formula & space group & case & functional & remark & E$_f$ [eV] \\
\hline
C$_3$Ge$_2$Si$_3$Sn$_2$ & Cm & neutral interstitial lithium, vs. pure elements, 30 atoms/cell & DFT (PBEsol) & - & 0.45 \\
BaHg & Pm-3m & neutral mercury monovacancy, supercell of 32 atoms, under mercury-rich conditions & PET-MAD-S 1.6 (machine-learned potential) & - & 1.18 \\
O$_8$SiSn$_3$ & Cmmm & neutral oxygen monovacancy (next to 3 Sn), vs. pure elements, 24 atoms/cell & DFT (PBEsol) & - & 4.08 \\
WNbSi4 & C2/m & neutral W-on-Nb antisite, 36-atom cell, from the pure elements & DFT (PBEsol) & doubtful: it includes the strain energy of another functional's geometry & 0.51 \\
Ge$_2$PbSi & P3m1 & neutral silicon-on-germanium antisite defect (next to 1 Pb and 3 Si), vs. pure elements, 32 atoms/cell & LAK & doubtful: it includes the strain energy of another functional's geometry & 0.21 \\
Al2B4PN5 & C222 & neutral O interstitial, 24-atom cell, from the pure elements & PBE+D3 & doubtful: it includes the strain energy of another functional's geometry & 0.76 \\
Ge$_2$SeSnTe$_2$ & Cm & neutral tellurium-on-germanium antisite defect (site 2 of 2), vs. pure elements, 24 atoms/cell & r2SCAN meta-GGA & - & 1.28 \\
Mo$_2$NbS$_8$W & Pmm2 & neutral niobium-on-molybdenum antisite defect (site 1 of 2), vs. pure elements, 24 atoms/cell & PET-OMAD-S (machine-learned potential) & doubtful: it includes the strain energy of another functional's geometry & -0.70 \\
Hf$_3$SSe$_5$ & Cm & neutral hafnium monovacancy (next to 1 S and 5 Se), vs. pure elements, 27 atoms/cell & optB88-vdW & doubtful: it includes the strain energy of another functional's geometry & 7.00 \\
MoTaW & I4mm & neutral molybdenum-on-tungsten antisite defect, vs. pure elements, 27 atoms/cell & rSCAN & doubtful: it includes the strain energy of another functional's geometry & -0.09 \\
Ge$_2$Si$_3$ & P-1 & neutral interstitial copper, supercell of 30 atoms, under germanium-rich conditions & DFT (PBEsol) & - & 1.49 \\
CuMgP & Pnma & neutral phosphorus monovacancy, vs. pure elements, 24 atoms/cell & DFT (PBEsol) & - & 2.51 \\
AuMn & Pm-3m & neutral manganese-on-gold antisite defect, supercell of 32 atoms, under manganese-rich conditions & MACE-MPA-0 (machine-learned potential) & doubtful & 0.97 \\
AlInO$_3$ & P6$_3$/mmc & neutral aluminum monovacancy, vs. pure elements, 30 atoms/cell & DFT (PBEsol) & - & 12.02 \\
FeSi-type OsSi & P213 & neutral Os-on-Si antisite, 32-atom cell, Si-rich & DFT (PBE) & - & 4.00 \\
PbSe$_2$SnTe & - & neutral selenium monovacancy (next to 3 Sn) in a sheet, vs. pure elements, 35 atoms/cell & DFT (PBE) & - & 0.61 \\
AlGa$_2$N$_5$Sc$_2$ & R-3m & neutral gallium-on-aluminum antisite defect, vs. pure elements, 40 atoms/cell & DFT (PBEsol) & - & 2.30 \\
HfS$_2$Te$_2$W & P-6m2 & neutral sulfur monovacancy, vs. pure elements, 24 atoms/cell & DFT (PBE) & doubtful: it includes the strain energy of another functional's geometry & 2.10 \\
GeN$_8$Si$_5$ & Pm & neutral interstitial oxygen, vs. pure elements, 28 atoms/cell & DFT (PBE) & - & 1.53 \\
W3MoGeSi7 & Pm & neutral Si vacancy (site 2 of 7), 24-atom cell, from the pure elements & r2SCAN meta-GGA & - & 2.71 \\
silver tin diselenide & R-3m & neutral selenium-on-tin antisite defect, vs. pure elements, 28 atoms/cell & PET-OMAD-S (machine-learned potential) & - & 1.38 \\
S$_8$TaW$_3$ & Pmm2 & neutral tungsten monovacancy (site 2 of 3), vs. pure elements, 24 atoms/cell & r2SCAN+rVV10 & doubtful: it includes the strain energy of another functional's geometry & 6.57 \\
2H-molybdenum diselenide & P6$_3$/mmc & neutral molybdenum monovacancy, supercell of 24 atoms, under molybdenum-rich conditions & DFT-LDA & - & 5.14 \\
AlGa$_2$Sb$_3$ & P3m1 & neutral aluminum-on-antimony antisite defect (next to 3 Al and 1 Ga), vs. pure elements, 24 atoms/cell & r2SCAN meta-GGA & doubtful: it includes the strain energy of another functional's geometry & 2.26 \\
Co$_7$Ge$_6$Sc$_4$ & Im-3m & neutral scandium-on-cobalt antisite defect (6-fold site), vs. pure elements, 34 atoms/cell & r2SCAN meta-GGA & - & 1.18 \\
In$_2$N$_5$Sc$_2$Y & Cm & neutral scandium monovacancy (site 2 of 2), vs. pure elements, 30 atoms/cell & MACE-MPA-0 (machine-learned potential) & - & 6.85 \\
Na3AlP2 & C2/c & neutral Na interstitial, 24-atom cell, from the pure elements & DFT (PBEsol) & - & 1.00 \\
WMoGe2Si2 & C2/m & neutral Mo vacancy, 36-atom cell, from the pure elements & DFT (PBEsol) & - & 3.16 \\
D024 Pd$_3$Th & - & neutral interstitial hydrogen, supercell of 32 atoms, under palladium-rich conditions & r2SCAN+SOC & doubtful: it includes the strain energy of another functional's geometry & 0.25 \\
In4Te3 & R-3m & neutral N interstitial, 28-atom cell, Te-rich & r2SCAN meta-GGA & doubtful & 1.06 \\
rocksalt lead selenide & - & neutral selenium monovacancy, supercell of 32 atoms, under selenium-rich conditions & PW91 & doubtful & 2.25 \\
W2S3Se & R3m & neutral W vacancy (next to 3 S and 3 Se), 24-atom cell, from the pure elements & PBE+D3(BJ) & - & 5.37 \\